Computed values

RPBE-D3//r²SCAN+rVV10 gives H2O2 on hydroxylated bixbyite Y2O3(111) with 3.1 bridging OH per nm² (coverage 0.52 per nm², reacted: split into O2H (on Y) and H (on O), 1 O-H bond opened) (remark: not checked against measurements; other products may be lower) a ΔE_ads, reactive, from the gas phase (exothermic < 0) of -1.78 eV. ωB97M-V//r²SCAN+rVV10 gives the MoCl5/Si(100) adsorption system, bare p(2×2) substrate with buckled dimers (coverage 0.85 per nm², reacted: split into MoCl3 (on Si) and 2 × Cl (on Si), 2 Mo-Cl bonds opened) (remark: the same calculation in r2SCAN+rVV10 missed its lab check; other products may be lower) a ΔE_ads, reactive, from the gas phase (exothermic < 0) of -6.18 eV. vdW-DF2 gives SiCl2(ads) on clean W(110) (coverage 0.88 per nm², reacted: split into SiCl (on W) and Cl (on W), 1 Si-Cl bond opened) (remark: the same calculation in r2SCAN+rVV10 missed its lab check; other products may be lower) a ΔE_ads, reactive, from the gas phase (exothermic < 0) of -3.12 eV. r²SCAN+rVV10 gives SiH3(NiPr2) adsorbed on bare CoSi2(111), ending in a Si-Co-Si trilayer (coverage 0.91 per nm², reacted: split into SiC6H16N (on Co and Si) and H (on Co and Si), 1 Si-H bond opened) (remark: not checked against measurements; other products may be lower) a ΔE_ads, reactive, from the gas phase (exothermic < 0) of -2.14 eV.